First-principles data

With MACE-MPA-0 (machine-learned potential), we obtain for Rh₃NiGa₂ (P3̄m1) a bulk modulus of 199 GPa.